DFT results

TaRu on GaN(0001) by DFT (r2SCAN) => energy per unit interface area 1.07 J m-2
ZrB12(110)/cubic HfO2(110) junction by r²SCAN+rVV10 => shortest nearest-neighbor distance across the interface 1.43 angstrom, interface dipole (ID) 2.80 eV